HSE06 on r2SCAN geometries predicts that an extra Ir atom in amorphous SiO2 (charge +3, Fermi level at mid-gap, mean over cells' lowest sites) (remark: not checked against measurements; a learned potential made the glass) has a solution energy (against a free Ir atom) of 3.88 eV.